Q: What does optB86b-vdW on r2SCAN geometries give for dissolved Be in Re (P63/mmc) (remark: the same calculation in r2SCAN missed its lab check on differences between solutes)?
A: The activation energy for vacancy-mediated diffusion at equilibrium, referenced to the most stable site is 4.67 eV.

Task: estimate the PBEsol on r2SCAN geometries result for Ta solute in tungsten (W) (Pm-3n) (remark: the same calculation in r2SCAN missed its lab check on differences between solutes).
Answer: activation energy for vacancy-mediated diffusion at equilibrium, referenced to the most stable site 6.69 eV

Q: What does optB86b-vdW on r2SCAN geometries give for Y solute in copper (Cu) (Fm-3m) (remark: the same calculation in r2SCAN missed its lab check on differences between solutes)?
A: The activation energy for vacancy-mediated diffusion at equilibrium, referenced to the most stable site is 1.26 eV.

Task: estimate the PBEsol on r2SCAN geometries result for Li solute in silver (Ag) (Fm-3m) (remark: the same calculation in r2SCAN missed its lab check on differences between solutes).
Answer: activation energy for vacancy-mediated diffusion at equilibrium, referenced to the most stable site 1.68 eV

Task: estimate the optB86b-vdW on r2SCAN geometries result for Ag solute in niobium (Nb) (Im-3m) (remark: the same calculation in r2SCAN missed its lab check on differences between solutes).
Answer: activation energy for vacancy-mediated diffusion at equilibrium, referenced to the most stable site 3.46 eV

Task: estimate the r²SCAN result for Na solute in osmium (Os) (P6₃/mmc) (remark: this method missed its lab check on differences between solutes).
Answer: activation energy for vacancy-mediated diffusion at equilibrium, referenced to the most stable site 5.83 eV

Q: What does optB86b-vdW on r2SCAN geometries give for dissolved Mg in Zr (P63/mmc) (remark: the same calculation in r2SCAN missed its lab check on differences between solutes)?
A: The activation energy for vacancy-mediated diffusion at equilibrium, referenced to the most stable site is 2.81 eV.

Task: estimate the optB86b-vdW on r2SCAN geometries result for Sc solute in molybdenum (Mo) (Im-3m) (remark: the same calculation in r2SCAN missed its lab check on differences between solutes).
Answer: activation energy for vacancy-mediated diffusion at equilibrium, referenced to the most stable site 4.08 eV

Q: What does optB86b-vdW on r2SCAN geometries give for Sb solute in aluminum (Al) (Fm-3m) (remark: the same calculation in r2SCAN missed its lab check on differences between solutes)?
A: The activation energy for vacancy-mediated diffusion at equilibrium, referenced to the most stable site is 0.77 eV.

Task: estimate the r²SCAN result for Ir solute in hafnium (Hf) (P6₃/mmc) (remark: this method missed its lab check on differences between solutes).
Answer: activation energy for vacancy-mediated diffusion at equilibrium, referenced to the most stable site 3.31 eV

Task: estimate the r²SCAN result for Be solute in titanium (Ti) (P6₃/mmc) (remark: this method missed its lab check on differences between solutes).
Answer: activation energy for vacancy-mediated diffusion at equilibrium, referenced to the most stable site 3.37 eV